Crystal; Space group; Functional; Remark; Result
trigonal HfPo2; P-3m1; r²SCAN+rVV10; -; E_form -0.6 eV atom⁻¹
orthorhombic Co5Ni6V; Immm; r²SCAN with spin–orbit coupling; -; "orbital magnetic moment of vanadium with spins along the b axis -0.016 μ_B; V orbital magnetic moment (spin quantization axis along c) -0.010 μ_B"
Mg2ZnGa; P4/mmm; r²SCAN; -; volume per atom 18 Å³ per atom
monoclinic N3ScW; P21/m; r²SCAN; -; "C44 58.0 GPa; C55 29.0 GPa; C66 66.4 GPa; C15 11.9 GPa; C25 36.1 GPa; C35 24.8 GPa"
orthorhombic Co2Y6Zn; Immm; r²SCAN; -; "mean net atomic charge of Y from Bader analysis 1.03 e; mean net atomic charge of Co from Bader analysis -1.97 e; mean net atomic charge of Zn from Bader analysis -2.25 e"
triclinic Sr2CoCmO6; P-1; r²SCAN+U; -; me* 0.55 m₀
Ba4Nd2Cu2O9; P-4n2; HSE06; 4f levels left out; calculated energy gap 3.6 eV
triclinic BrCl3Mo; P-1; r²SCAN+U+rVV10; -; "energy above the convex hull 125 meV atom⁻¹; theoretical density 3.63 g/cc"
hexagonal Be5Zr; P6/mmm; r²SCAN; -; "smallest beryllium–beryllium separation d_min 2.17 angstrom; dNN(Zr–Be) 2.64 angstrom"
triclinic CaMn2O14P4; P1; r²SCAN+U; -; magnetization 0.34 T
tetragonal Mg4Pt5Sc; P4/mmm; r²SCAN; -; "mean Bader basin volume V_Bader of Sc 9.5 Å³; mean Bader basin volume V_Bader of Mg 5.2 Å³; mean Bader basin volume V_Bader of Pt 25.9 Å³"
monoclinic AsF8K2; C2/m; r²SCAN; -; calculated direct gap Eg^dir 2.39 eV
tetragonal ordered HfIn0.8Al0.2; P4/mmm; r²SCAN; -; "ε2^inter(3 eV) 16; ε2^inter(5 eV) 11"
Sr3TeO6; P-1; r²SCAN; -; "DOS effective mass md* of the conduction band 0.52 m₀; conduction-band effective DOS at room temperature 9.3e+18 cm⁻³; spacing of the two lowest CBs 0.52 eV; hole mass 22 m₀; mdh* 13 m₀; 300 K effective density of valence-band states NV 1.2e+21 cm⁻³"
tetragonal Fe3V2; I4/mmm; r²SCAN; -; "ε2^inter(0.5 eV) 42; ε2^inter(0.75 eV) 39; ε2^inter(1 eV) 38; ε2^inter(1.25 eV) 31; ε2^inter(1.5 eV) 24; ε2^inter(2 eV) 19"
triclinic C14H28CdN2O12S2; P-1; r²SCAN+rVV10; -; "DOS effective mass md* of the conduction band 2.0 m₀; conduction-band effective DOS at room temperature 6.9e+19 cm⁻³; spacing of the two lowest CBs 0.16 eV; hole mass 4.1 m₀; mdh* 6.9 m₀; 300 K effective density of valence-band states NV 4.5e+20 cm⁻³"